Computed values

TiIrGeSi in Cmmm
functional: DFT-PBEsol
DOS near E$_{F}$ (about ±0.2 eV): 0.695 states/eV per atom

HfTi$_{2}$S$_{6}$ in #162, -1.5% biaxial strain in the (0001) plane
functional: rVV10
remark: doubtful: the gap is so narrow that the bands may be crossed or inverted
calculated min. direct gap: 0.710 eV

ScRh$_{2}$Ni in #123
functional: BEEF-vdW
remark: without LO-TO splitting
ω$_{max}$(Γ): 247 cm⁻¹

Ag$_{2}$LiAsSe$_{4}$ in #82
functional: HSEsol
average electron effective mass: 0.18 m₀

Cu2TlAlTe4 in I-42m
functional: PET-OMAD-S+D3(BJ) (machine-learned potential)
softest optical mode frequency at q = 0 (negative if unstable): 39.03 cm⁻¹
Tr(κ$_{L}$)/3 at 300 K: 4.763 W/(m K)
lattice contribution to the thermal conductivity normal to the c axis at 300 K: 5.073 W/(m K)
phonon thermal conductivity along the c-axis at 300 K: 4.144 W/(m K)
mean κ$_{lat}$ of the monoisotopic crystal at T = 300 K: 4.807 W/(m K)

MoRu in #221
functional: MS0
calculated E$_{gap}$: 0.00 eV
measured: Mo0.5Ru0.5 (alloy): band gap = 0 eV (a metal, no gap)

trigonal InAlWO6 in P-31c, +3% (0001) biaxial strain
functional: r2SCAN+D3(BJ)-ATM
cell volume per atom: 11.2 A^3/atom

CsKS in #216
functional: DFT (LDA)
cell volume per atom: 36.3 A^3/atom

Ge$_{2}$SO$_{3}$ in #4
functional: DFT-HSE06
cell volume per atom: 17.9 A^3/atom

Be$_{3}$Zn$_{3}$S$_{5}$Se in #156, -2% biaxial strain in the (0001) plane
functional: DFT-r2SCAN
softest optical mode frequency at q = 0 (negative if unstable): 47.40 cm⁻¹
direction-averaged optical dielectric constant: 5.385
mean long-wavelength refractive index: 2.321
optical anisotropy Δn (n$_{e}$ − n$_{o}$): 0.060

Al$_{2}$SbBi in #122
functional: DFT (LDA)
calculated min. direct gap: 0.695 eV

ZrZn in #123
functional: DFT-r2SCAN
remark: doubtful
ρ(300 K): 28.0 micro-ohm cm

ordered Mg$_{0.25}$Zn$_{0.75}$Se in #25
functional: DFT-r2SCAN
softest optical mode frequency at q = 0 (negative if unstable): 59.36 cm⁻¹
Tr(κ$_{L}$)/3 at 300 K: 12.91 W/(m K)
mean κ$_{lat}$ of the monoisotopic crystal at T = 300 K: 13.54 W/(m K)

ordered Sc$_{0.25}$In$_{0.25}$Al$_{0.5}$N in #115, at 10 GPa
functional: r2SCAN+rVV10
cell volume per atom: 11.9 A^3/atom

CuTlTe2 in I-42d
functional: rev-vdW-DF2
DOS near E$_{F}$ (about ±0.2 eV): 0.134 states/eV per atom

ordered In$_{0.5}$Ga$_{0.5}$ in #187
functional: DFT-r2SCAN
DOS near E$_{F}$ (about ±0.2 eV): 0.428 states/eV per atom
mean Fermi speed: 14.15 10⁵ m/s
Drude plasma energy ħω_p averaged over directions: 10.75 eV
bare in-plane plasma frequency ω$_{p}$,ab: 10.45 eV
ħω_p,c: 11.33 eV
orientationally averaged ρλ figure of merit: 6.700 10⁻¹⁶ Ω m²

Zr3GaC in Pm-3m
functional: DFT-PBEsol
remark: without LO-TO splitting
ω$_{max}$(Γ): 618 cm⁻¹

Ga$_{2}$SeTe$_{2}$ in #8
functional: DFT-r2SCAN
cell volume per atom: 30.3 A^3/atom

ZrNbMo in #107
functional: MACE-MPA-0 (machine-learned potential)
compression modulus: 150 GPa

Al$_{2}$PBi in #26
functional: DFT-r2SCAN
softest optical mode frequency at q = 0 (negative if unstable): 39.66 cm⁻¹
Tr(κ$_{L}$)/3 at 300 K: 21.74 W/(m K)
mean κ$_{lat}$ of the monoisotopic crystal at T = 300 K: 21.74 W/(m K)

SrSc2TiO6 in P-3m1
functional: PET-OMAD-S (machine-learned potential)
compression modulus: 151 GPa

MgY$_{4}$Se$_{7}$ in #8, +2% uniaxial strain along [010]
functional: DFT-PBEsol
maximum distance from Mg to its first-shell neighbors: 2.772 angstrom
mean lateral strain ε$_{lat}$: -0.526 %

Nb$_{6}$SnIr in #200
functional: PET-OMAD-S (machine-learned potential)
compression modulus: 178 GPa

Y$_{2}$Ir$_{2}$In in #71, -3% biaxial strain in the (100) plane
functional: MS-PBEl
cell volume per atom: 20.8 A^3/atom

ordered SnSi$_{1.5}$Ge$_{0.5}$C$_{2}$ in #160, at 3 GPa
functional: DFT-HSE06
cell volume per atom: 14.1 A^3/atom

Cd$_{4}$Hg$_{2}$Se$_{2}$TeS$_{3}$ in #5
functional: r2SCAN+D3(BJ)
cell volume per atom: 27.8 A^3/atom

AlBN$_{2}$ in #8
functional: PBEsol on HSE06 bands + spin-orbit coupling
mean mobility of electrons over crystal directions at 300 K: 151.5 cm² V⁻¹ s⁻¹

BiSbGeO$_{5}$ in #8, +2.4% uniaxial strain along [001]
functional: DFT-PBEsol
cell volume per atom: 14.6 A^3/atom

Zr$_{6}$ZnSn in #200
functional: PET-OMat-S (machine-learned potential)
G$_{VRH}$: 47.10 GPa
polycrystalline Young's modulus (Hill): 121.0 GPa
elastic modulus C$_{11}$: 191.3 GPa
elastic modulus C$_{12}$: 44.61 GPa
elastic modulus C$_{44}$: 34.74 GPa
Hill-averaged Poisson ratio: 0.284

Ag$_{2}$ZnSiS$_{2}$Se$_{2}$ in #5
functional: DFT-PBEsol
remark: doubtful
direction-averaged optical dielectric constant: 7.868
mean long-wavelength refractive index: 2.805

RaIn2Br6 in R3
functional: rVV10
calculated E$_{gap}$: 2.11 eV

ordered Ge$_{0.5}$Sn$_{0.5}$S$_{0.75}$Se$_{0.25}$ in #6
functional: DFT-PBEsol
Debye temperature Θ$_{D}$ from the average sound velocity: 280.4 K